Calculated properties

crystal	symmetry	case	functional	remark	theoretical bandgap [eV]
TaMn5Al4	P4/mmm	(110) surface, 8.4 Å film	DFT-PBEsol	-	0.00
PdTe5	P2/m	(100) surface, 10.2 Å film	DFT-HSE06	-	0.00
rhombohedral Ti6Ni7	R-3m	(10-11) slab, 4.0-Å-thick slab	DFT-r2SCAN	-	0.00
tetragonal Hf2MoIn	P4/mmm	(1 1 0) slab, 4.8-Å-thick slab	DFT-r2SCAN	-	0.00
KRuTeO6	P312	(11-20) surface, 5.2 Å film	DFT-HSE06	not the ground state	2.90
monoclinic Be4SbAsN6	Cm	-	r2SCANh	-	3.93
Tl2HgGeTe4	I-42m	-	DFT-HSE06	-	0.75
Cs2Ga2As2O	-	film, in (110) orientation,, thickness ≈ 8 Å, indices referred to the ordered cell, Tl substituted for the outermost Cs	HISS	-	2.19
trigonal HfTi2Te6	P-31m	-	PBEsol+DMFT	-	0.00
tetragonal TiHfPd6	P4/mmm	-	DFT-PBEsol	-	0.00
tetragonal LaRuPdSi2	I-4m2	(1 0 0) slab, 10.3-Å-thick slab	DFT-PBEsol	-	0.00
Ta3WMn2	-	film, in (101) orientation,, slab thickness ca. 12 Å, Miller indices {310} in the underlying cubic lattice, Fe substitution at the outermost Mn positions	HISS	-	0.00
tetragonal ScNbGe	I4/mmm	-	DFT-HSE06	-	0.00
tetragonal Ti2Ni2AlBi	I-42d	(1 1 0) slab, 8.3-Å-thick slab	DFT (LDA)	-	0.00
monoclinic RuPd3Ni2	P2/m	-	HSE12	-	0.00
Mn2ReCdGe2	Cccm	-	DFT-HSE06	-	0.00
tetragonal Ru5Pt4	I4/mmm	(1 0 0) slab, 8.1-Å-thick slab	DFT-HSE06	-	0.00
Rh7In3	C2/m	-	r2SCAN+D3(BJ)+SOC	-	0.00
tetragonal LiScF4	I41/a	-	DFT-HSE06	-	8.82
tetragonal Ti2NbSb	P4/mmm	(1 1 0) slab, 12.2-Å-thick slab	DFT-HSE06	-	0.00
tetragonal Y5InTe4	I4/m	-	HISS	-	0.00
tetragonal Ta5WMo4	P4/mmm	-	HISS	-	0.00
CaRhCoP2	I-4m2	(100) surface, 5.8 Å film	DFT-r2SCAN	-	0.00
cubic MoAl	Fd-3m	(1 1 0) slab, 4.4-Å-thick slab	PBEsol+DMFT	-	0.00